Computed values

[r2SCAN+rVV10 with PBEsol's Born charges and ε∞] rutile TiO2 with 1 Mg for Ti and 2 F for O in 8 formula units, lowest arrangement found, stress-free, space group C2/m, the ideal rutile cell's axes a ≤ b, single domain at 0 K and fixed strain (remark: this method missed its lab check; functionals disagree over twofold along one direction; undoped rutile TiO2 comes out much too soft): mean static permittivity = 112, static permittivity along a = 122, static permittivity along b = 122, static permittivity along c = 92.8